{"formula": "hydroxylated α-cristobalite SiO₂(101) (single silanols, 4.9 OH/nm²)", "case": "C atom (in C3H10N, which has no bond to the surface; bonded to 3 H and N) of reacted HNEtMe (turned into C3H10N (with H from the slab, with no bond to the surface)), surface coverage 0.61 nm⁻²", "xc": "r2SCAN+rVV10", "remark": "other products may be lower", "interatomic distance between bonded C and H atoms [angstrom]": 1.09, "interatomic distance between bonded C and N atoms [angstrom]": 1.47, "perpendicular height above the outermost heavy atom of the adsorbate-free substrate [angstrom]": 2.6}